a Ga vacancy near the interface of Al2O3 on As-terminated In0.5Ga0.5As(001), 8.4 Å into the In0.5Ga0.5As from interface 2, the lower As-terminated (001) face of In0.5Ga0.5As against Al2O3, at a site bonded to 4 As; TASK (remark: one site in one model; shallow levels aren't counted; the defect moves or rebonds away from this site); equilibrium charge state with E_F = E_VBM of In0.5Ga0.5As: 1 e; stable charge state at the CBM of In0.5Ga0.5As: -3 e